DFT results

Ge1 Nb2 Si1 V2 in P4mm
functional: DFT-r2SCAN
electric field gradient V_zz at V: 1.46 ×10²¹ V/m²
asymmetry parameter of the electric field gradient at V: 0.37
magnitude of e²qQ/h at the V site: 1.83 MHz
highest ν_NQR(V): 0.387 MHz
electric field gradient V_zz at Ge: -1.63 ×10²¹ V/m²
asymmetry parameter of the electric field gradient at Ge: 0.00